MoTiSe₃Te (#156) / revTPSS (remark: doubtful: it includes the strain energy of another functional's geometry) / formation enthalpy -0.8 eV atom⁻¹